compound; case; method; remark; log10 of the uptake rate on W(110) over that on Si3N4 (150 °C); log10 of the uptake rate on W(110) over that on Si3N4 (250 °C); log10 of the uptake rate on W(110) over that on Si3N4 (350 °C)
clean W(110) vs. a-Si3N4, σ(NH2) = 4.3 nm⁻², σ(NH) = 4.3 nm⁻²; "initial uptake of bis(tert-butylimido)bis(dimethylamido)molybdenum after the inhibitor bis(dimethylamino)dimethylsilane (100 Pa; a full layer wherever it stays), precursor pressure of 10 Pa"; transition-state theory on optB88-vdW//r2SCAN+rVV10 (no better than guessing on published processes); "r2SCAN+rVV10 missed its lab check on sticking probabilities; first steps on ideal surfaces, not a film's selectivity; one patch of a glass that a learned potential made; the slab has a lower form; this approach missed its lab check on selectivity; uptake on W(110) is rough"; -37.4; -30.6; -25.9